Calculated properties

Formula & Symmetry & System & Theory & Remark & Result \\
\hline
zinc-blende GaAs & F-43m & N on As's site next to Se on As's site, charge +1, Cs symmetry, local vibrational mode: the 2nd highest of 3 & RPBE at r²SCAN's lattice & - & vibrational wavenumber in the harmonic approximation using a cell with 64 sites and a single k point 452 1/cm \\
hydroxylated bixbyite Y2O3(111), with 3.1 bridging OH per nm² & - & loss peak (mostly the O-H stretch of OH bonded to three Y) in the infrared difference spectrum (after less before, reacting groups only, field normal to the surface, 20 cm-1 line width) of the step O-H* + MoO2Cl2 → O-MoO2Cl* + HCl, 1.9 nm² cell & r²SCAN+rVV10 & such values missed their lab check in r2SCAN+rVV10; the product may have lower forms & ν̃_harm 3805 1/cm \\